Simulation summary

compound, symmetry, case, theory, remark, result
S2SeSn5Te2, No. 107, -, GGA-PBE, doubtful: the gap is so narrow that the bands may be inverted, hole eff. mass (directional harmonic avg.) 0.234 m₀
W3MoS8, Imm2, +1.5% biaxial strain in the (010) plane, PBE+D3(BJ), -, "hole eff. mass (directional harmonic avg.) 0.604 m₀; ΔE vs. the undeformed cell 6.775 meV/atom; average in-plane normal stress (+ tensile, − compressive) 4.227 GPa"
SSeTe2Zn4, No. 160, -, GGA-PBEsol, -, hole eff. mass (directional harmonic avg.) 0.202 m₀
FeP2S4, No. 62, at 3 GPa, GGA-PBEsol, doubtful: the gap is so narrow that the bands may be inverted, hole eff. mass (directional harmonic avg.) 2.718 m₀